When the (001) Sc₂Te₃ surface (Fddd) is calculated with r2SCAN+rVV10, the surface energy γ is 0.50 J m⁻².
When NdInVN3 (P21/c) is calculated with r²SCAN, the formation enthalpy is -1.04 eV per atom.
We ran r²SCAN on the (001) YAlB₄ surface (Cmmm) and found that its E_vac − EF is 3.14 eV.
We ran r2SCAN+U on LiCoMn3O8 (P213) and found that its bulk elastic modulus is 134 GPa.
We ran PBEsol on LaNb₃Te₃O₁₈ (P3̄m1) and found that its density ρ is 5.25 g cm⁻³ and its formation energy ΔEcp relative to the most competing phases is 53 meV/atom.
When ScRuSn₂ (Pnma) is calculated with r²SCAN, the density ρ is 7.79 g cm⁻³, the formation energy ΔEcp relative to the most competing phases is 107 meV/atom, the crystal binding energy relative to isolated atoms is 4.60 eV per atom and the DOS at the Fermi level is 0.44 per eV per atom.
We ran r²SCAN on Mg₅Ni₂RuO₈ (I4/mmm) and found that its formation enthalpy is -2.17 eV per atom.
We ran r²SCAN on Ta₄Si (P1̄) and found that its atomic volume is 17.2 Å³ per atom.
When Na₂CoRh₄B₄ (Fmmm) is calculated with r²SCAN, the density ρ is 6.63 g cm⁻³, the crystal binding energy relative to isolated atoms is 5.11 eV per atom and the DOS at the Fermi level is 0.445 per eV per atom.
We ran r²SCAN on BiMnO₄ (I4₁/amd) and found that its atomic volume is 14.0 Å³ per atom.
We ran r2SCAN+rVV10 on K2BaSnTe4 (I-42m) and found that its magnetization M is 0.00 Bohr magnetons per atom.
When Fe₇CoRh₆ (P4/mmm) is calculated with r²SCAN, the shear modulus G is 88 GPa and the elastic modulus (E) is 232 GPa.